First-principles data

r2SCAN run on AgPtSn2 (P-3m1) finished: unscreened free-electron (Drude) plasma energy = 6.38 eV, minimum principal-axis bare plasma energy ħω_p,min = 5.10 eV, lowest plasmon energy = 12.94 eV, plasmonic quality factor −ε_1/ε_2 at 633 nm = 0.79, solar-weighted absorptance of an optically thick sample = 29 %, visible light transmission (VLT) through a 10 nm film = 25 %
r2SCAN run on Ca4Ga2N (I41/amd) finished: unscreened free-electron (Drude) plasma energy = 2.48 eV, minimum principal-axis bare plasma energy ħω_p,min = 1.60 eV, lowest plasmon energy = 11.05 eV, solar-weighted absorptance of an optically thick sample = 54 %, visible light transmission (VLT) through a 10 nm film = 30 %, energy width ΔE of the hyperbolic window = 0.10 eV
r2SCAN run on RhRu5V2 (I4/mmm) finished: unscreened free-electron (Drude) plasma energy = 7.01 eV, lowest plasmon energy = 10.00 eV, plasmonic quality factor −ε_1/ε_2 at 633 nm = 0.16, solar-weighted absorptance of an optically thick sample = 26 %, visible light transmission (VLT) through a 10 nm film = 7 %, energy width ΔE of the hyperbolic window = 0.00 eV
r2SCAN run on NiPdZn6 (P4/mmm) finished: unscreened free-electron (Drude) plasma energy = 8.28 eV, minimum principal-axis bare plasma energy ħω_p,min = 8.19 eV, lowest plasmon energy = 13.59 eV, plasmonic quality factor −ε_1/ε_2 at 633 nm = 0.22, solar-weighted absorptance of an optically thick sample = 27 %, visible light transmission (VLT) through a 10 nm film = 29 %
r2SCAN run on MoTa8W2 (C2/m) finished: unscreened free-electron (Drude) plasma energy = 5.73 eV, minimum principal-axis bare plasma energy ħω_p,min = 5.53 eV, lowest plasmon energy = 23.17 eV, plasmonic quality factor −ε_1/ε_2 at 633 nm = 0.00, solar-weighted absorptance of an optically thick sample = 35 %, visible light transmission (VLT) through a 10 nm film = 24 %
r2SCAN run on CoPPa (P-3m1) finished: unscreened free-electron (Drude) plasma energy = 2.08 eV, minimum principal-axis bare plasma energy ħω_p,min = 1.85 eV, lowest plasmon energy = 17.31 eV, solar-weighted absorptance of an optically thick sample = 47 %, visible light transmission (VLT) through a 10 nm film = 20 %, energy width ΔE of the hyperbolic window = 0.00 eV
r2SCAN run on B2Mg2PdRh5 (P4/mbm) finished: unscreened free-electron (Drude) plasma energy = 4.44 eV, minimum principal-axis bare plasma energy ħω_p,min = 2.42 eV, lowest plasmon energy = 15.78 eV, plasmonic quality factor −ε_1/ε_2 at 633 nm = 0.26, solar-weighted absorptance of an optically thick sample = 37 %, visible light transmission (VLT) through a 10 nm film = 22 %
r2SCAN run on CaGa2Rh2 (I4/mmm) finished: unscreened free-electron (Drude) plasma energy = 3.09 eV, minimum principal-axis bare plasma energy ħω_p,min = 2.61 eV, lowest plasmon energy = 13.58 eV, plasmonic quality factor −ε_1/ε_2 at 633 nm = 0.15, solar-weighted absorptance of an optically thick sample = 40 %, visible light transmission (VLT) through a 10 nm film = 27 %
r2SCAN run on La2ZnSi3 (P-6m2) finished: unscreened free-electron (Drude) plasma energy = 2.98 eV, minimum principal-axis bare plasma energy ħω_p,min = 1.84 eV, lowest plasmon energy = 13.88 eV, plasmonic quality factor −ε_1/ε_2 at 633 nm = 0.03, solar-weighted absorptance of an optically thick sample = 43 %, visible light transmission (VLT) through a 10 nm film = 26 %
r2SCAN run on La2Ga3Sn3 (Pmmm) finished: unscreened free-electron (Drude) plasma energy = 5.49 eV, minimum principal-axis bare plasma energy ħω_p,min = 4.44 eV, lowest plasmon energy = 13.45 eV, plasmonic quality factor −ε_1/ε_2 at 633 nm = 0.73, solar-weighted absorptance of an optically thick sample = 28 %, visible light transmission (VLT) through a 10 nm film = 18 %
r²SCAN+rVV10 run on AuBa2NRh (P4/mmm) finished: unscreened free-electron (Drude) plasma energy = 4.33 eV, minimum principal-axis bare plasma energy ħω_p,min = 3.27 eV, lowest plasmon energy = 10.41 eV, solar-weighted absorptance of an optically thick sample = 53 %, visible light transmission (VLT) through a 10 nm film = 45 %, energy width ΔE of the hyperbolic window = 0.22 eV
r2SCAN run on AgCa6Pt5 (Cmmm) finished: unscreened free-electron (Drude) plasma energy = 3.96 eV, lowest plasmon energy = 10.33 eV, plasmonic quality factor −ε_1/ε_2 at 633 nm = 1.1, solar-weighted absorptance of an optically thick sample = 33 %, visible light transmission (VLT) through a 10 nm film = 36 %, energy width ΔE of the hyperbolic window = 0.00 eV